Simulation summary

formula, symmetry, theory, result
hexagonal Sc2PtAl3, No. 194, DFT (r2SCAN), reflectivity for light of wavelength 450 nm 48 %; reflectivity for light of wavelength 550 nm 52 %; reflectivity for light of wavelength 633 nm 54 %; reflectivity for light of wavelength 650 nm 54 %
Ba2Ca6Ir, Fm-3m, DFT (r2SCAN), electric field gradient Vzz at Ba 0.00 ×10²¹ V/m²; electric field gradient Vzz at Ca -2.56 ×10²¹ V/m²; (Vxx − Vyy)/Vzz at the Ca site 0.00; modulus of the calcium nuclear quadrupole coupling e²Qq/h 2.52 MHz; position of the highest-frequency peak in the calcium NQR spectrum 0.540 MHz; electric field gradient Vzz at Ir 0.00 ×10²¹ V/m²